r2SCAN meta-GGA gives ZrRhPdAl (space group I-4m2) an absorptive part of the interband relative permittivity at 3 eV of 16 and an absorptive part of the interband relative permittivity at 5 eV of 12.
r2SCAN+U+rVV10 predicts that Cl$_6$Cs$_2$FeK (space group #225) has a density of states effective mass for electrons of 23 m_0, a conduction band effective density of states N$_c$ at 300 K of 2.8e+21 cm^-3, an E(next same-spin CB) − E(lowest CB) of 0.00 eV, a hole effective mass of 4.6 m_0, a m*$_{DOS}$,h of 12 m_0 and a valence band effective density of states N$_v$ at 300 K of 1e+21 cm^-3.
r2SCAN meta-GGA predicts that La3Ni2PtZn3 (space group P-62m) has an optical reflectivity R at 450 nm of 55 %, an optical reflectivity R at 550 nm of 54 %, an optical reflectivity R at 633 nm of 55 % and an optical reflectivity R at 650 nm of 57 %.
r2SCAN+rVV10 shifted to the HSE06 gap gives C8H18S2Te (space group C2/c) a direct absorption edge (α = 1 μm⁻¹) of 4.07 eV, a theoretical offset of the absorption onset above the band gap of 0.40 eV, a direct absorption edge (α = 10 μm⁻¹) of 4.33 eV, an α$_{direct}$ at λ = 589 nm of 0.00 per μm and a limiting efficiency of a 0.5-micrometre-thick solar cell based on the direct absorption spectrum of 0.2 %.
r2SCAN meta-GGA gives AuNiSe$_4$ (space group #10) a n(Ni 3d) per atom summed over filled states of 8.6, a normalized first moment of the occupied Ni 3d projected density of states about E$_F$ of -2.74 eV, a n(Au 5d) per atom summed over filled states of 9.3, a normalized first moment of the occupied Au 5d projected density of states about E$_F$ of -4.96 eV, a n(Se 4p) per atom summed over filled states of 4.3 and a normalized first moment of the occupied Se 4p projected density of states about E$_F$ of -3.60 eV.
r2SCAN meta-GGA predicts that calcium selenate (space group #181) has a n(Se 4p) per atom summed over filled states of 1.4, an occupied Se 4p band center relative to the valence band maximum of -5.07 eV, a n(O 2p) per atom summed over filled states of 5.0 and an occupied O 2p band center relative to the valence band maximum of -1.98 eV.
r2SCAN meta-GGA predicts that Al$_3$MnRh$_4$ (space group #139) has a ρλ along the worst axis of 25.0 ×10⁻¹⁶ Ω m² and a spin polarization of the current of 13 %.
r2SCAN+rVV10 gives Tl3Cr2PaSe6 (space group C2/m) a site-projected magnetic moment of Cr of 3.39 Bohr magnetons and a site-projected magnetic moment of Pa of 0.54 Bohr magnetons.
r2SCAN meta-GGA gives Np$_2$O$_2$S (space group #164) an average QTAIM charge of Np of 2.04 e, an average QTAIM charge of O of -1.36 e and an average QTAIM charge of S of -1.36 e.
r2SCAN meta-GGA gives OSc$_4$ (space group #221) a volume-specific absorption cross-section σ$_{abs}$/V of a small sphere in H₂O (400–700 nm) of 24 μm²/μm³ and a volume-specific absorption cross-section σ$_{abs}$/V of a small sphere in H₂O (700–1350 nm) of 6.9 μm²/μm³.
r2SCAN meta-GGA gives As$_4$Nb$_7$ (space group #12) a stiffness coefficient c$_{46}$ of 16.9 GPa.
r2SCAN+rVV10 gives Se$_2$Ti$_3$ (space group #139) an absorptive part of the interband relative permittivity at 0.5 eV of 12, an absorptive part of the interband relative permittivity at 0.75 eV of 17, an absorptive part of the interband relative permittivity at 1 eV of 17, an absorptive part of the interband relative permittivity at 1.25 eV of 18, an absorptive part of the interband relative permittivity at 1.5 eV of 11 and an absorptive part of the interband relative permittivity at 2 eV of 13.